First-principles data

According to r2SCAN+rVV10, the etch step *Cu + *OH + HCl(g) → *Cu-Cl + H2O(g) (HCl turning OH into H2O; once the site has reacted with 1 HCl) on bare (111)-oriented Cu$_{2}$O substrate (1.24 nm² surface cell) (remark: not checked against measurements; a barrierless path may exist; a higher saddle may lie on the way; other bonds change too; the saddle covers only a later part of the step; the surface is metastable, as it has a lower form) has an intrinsic activation barrier (referenced to the adsorbed reactants) of 0.01 eV, a transition state energy E$_{TS}$ referenced to the free reactants of -0.46 eV and a ΔE$_{overall}$ (maximum of later-state minus earlier-state energy, incl. desorption) of 0.37 eV.
According to PBEsol on HSE06 geometries, scandium incorporated on the hafnium sublattice complexed with scandium incorporated on the hafnium sublattice (ScHf–ScHf) in m-HfO$_{2}$ (charge -1, spin 1/2, about C1 symmetry, nucleus: O with 2 Sc at 2.14 to 2.17 Å and 1 Hf at 2.21 Å, with the most spin) (remark: this charge is never the stable one) has a Fermi contact hyperfine coupling a$_{iso}$ of ¹⁷O of -19.7 MHz, an axial component of the ¹⁷O hyperfine tensor, (A∥ − A$_{iso}$)/2 of -81.8 MHz, a ¹⁷O quadrupolar coupling constant C$_{Q}$ of -9.22 MHz and a spin-up minus spin-down electron count in the atom's Voronoi cell of 0.568 electrons.
According to transition-state theory with Eckart tunneling on PBE0-D3(BJ)//ωB97X-D3(BJ), the gas-phase protolysis MoO2(acac)2 + HCOOH → MoO2(HCOO)(acac) + Hacac (Hacac: acetylacetone (enol), acac: acetylacetonate) (remark: the same calculation in ωB97M-V missed its lab check on rates; overstated, as the saddle lies below the reactants) has a log10 of the high-pressure-limit rate constant (cm³ molecule⁻¹ s⁻¹) at 100 °C of -13.6, a log10 of the high-pressure-limit rate constant (cm³ molecule⁻¹ s⁻¹) at 200 °C of -13.9, a log10 of the high-pressure-limit rate constant (cm³ molecule⁻¹ s⁻¹) at 300 °C of -14.1 and a log10 of the high-pressure-limit rate constant (cm³ molecule⁻¹ s⁻¹) at 400 °C of -14.2.
At the rev-vdW-DF2 level, an ordered monolayer of the amine C10H6F17N (R-NH2 → RNH2*, R = 1H,1H,2H,2H-perfluorodecyl) on pristine Cu(110) (packing density 3.72 molecules/nm², 2 per supercell) (remark: this kind of calculation missed its lab check; such changes were mostly too negative; a thicker slab binds a little more weakly) shows a ΔΦ of -1.16 eV.
According to r2SCAN+rVV10//rev-vdW-DF2, zinc-assisted abstraction MoO$_{2}$Br$_{2}$* + Zn* → MoO$_{2}$Br* + ZnBr* on Mo(110) precovered with 14.3 Zn per nm² (surface cell area 1.12 nm²) (remark: the same calculation in rev-vdW-DF2 missed its lab check on clean surfaces' barriers; the clean surface's value is doubtful; the top lies below the separated reactants or products) has a ΔE$_{a}$,app (covered − clean), with gas-phase reference states of 3.49 eV.
According to PBEsol, the band of the symmetric Mo-O stretch of O bonded to Al and Mo (one mode per cell) at the reacting site after the step MoO2Cl2 → MoO2Cl* + Cl* on bare Al(111) (1.1 nm² cell) (remark: such values missed their lab check in r2SCAN+rVV10; the product may have lower forms) has a harm. freq. of 684 1/cm.
According to r2SCAN, a Zn atom (bonded to 4 O; 2.28 Å from the defect) at interstitial H (charge -1; as H on metal; nearest metals Zn at 1.6 Å, In at 1.8 Å, Zn at 2.3 Å, Zn at 3.3 Å and In at 3.4 Å) in a-In-Zn-O (cation ratio In:Zn = 1:2) (remark: such values missed their lab check; a learned potential made the glass; usually not the lowest form at this charge) has a C_Q(⁶⁷Zn) of -16.8 MHz and an EFG tensor asymmetry of 0.27.
At the LAK on r2SCAN geometries level, an O atom (bonded to 2 Ga and 1 Zn; 3.43 Å from the defect) at an O vacancy (charge +2; the missing O was bonded to 1 In and 2 Ga; nearest metals Ga at 2.0 Å, In at 2.6 Å, Zn at 2.8 Å, Ga at 2.8 Å and Ga at 3.2 Å) in low-density a-InGaZnO$_{4}$ (ρ = 5.24 g/cm³) (remark: such values missed their lab check; a learned potential made the glass; includes a lasting rearrangement of the glass) shows a C_Q(¹⁷O) of 4.49 MHz.
According to r2SCAN+rVV10, a short-circuited VN(111)/Ga$_{0.67}$Sc$_{0.33}$N(0001)/VN(111) capacitor with a wurtzite film and V-terminated electrodes (8 cation planes thick, ordered alloy with zigzag chains of the rarer cation, rock-salt VN strained to fit the film, single domain, at the interface that the polarization points toward) (remark: not checked against measurements; an interface reacted; the film reconstructed here) has a distance along the interface normal from the film's last cations to the 1st electrode layer of 2.47 Å, a rumpling of the electrode's first atomic plane of 0.07 Å, a QTAIM charge per unit area on the closer half of the electrode of 9.95 e/nm², a mean N Bader charge (outermost N sites of the film) of -1.54 e and a maximum height of the film's N atoms above its outermost cation plane of 1.29 Å.
According to rev-vdW-DF2, PF adsorbed on Rh(100) has a q$_{Bader}$(ads) of 0.06 e, a ΔWF on adsorption, 1.16 nm² per adsorbate of 0.20 eV and a highest unscaled harmonic adsorbate frequency ω$_{max}$ of 779 1/cm.
At the PBEsol on r2SCAN geometries level, lithium incorporated on the hafnium sublattice (LiHf) in B$_{2}$Hf [P6/mmm] (chemical-potential range limited by precipitation of the pure elements or by vacancies forming spontaneously, without other compounds as competing phases) (remark: not checked against measurements; may not be converged with the cell's size) shows a dissolution energy of Li from bulk Li (Hf-rich) of 2.89 eV and a dissolution energy of Li from bulk Li (B-rich) of -0.34 eV.
According to rev-vdW-DF2, CH2CH adsorbed on Al/Rh-terminated RhAl(110) precovered with 15.8 Al per nm² (1.01 nm² cell) (remark: the surface itself rearranges) has a q$_{Bader}$(ads) of -1.99 e, a change in work function due to adsorption of 0.02 eV and a highest unscaled harmonic adsorbate frequency ω$_{max}$ of 2943 1/cm.